First-principles data

compound & symmetry & theory & CBM effective mass [m_0] \\
\hline
tetragonal BeCdGe2P4 & I-4 & LDA & 0.26 \\
ZnCdSn2O6 & R3 & GGA-PBEsol & 0.17 \\
rhombohedral BaV2As2O11 & R-3m & r²SCAN & 0.78 \\
In4BiSb3S4 & P1 & r2SCAN+rVV10 & 0.18 \\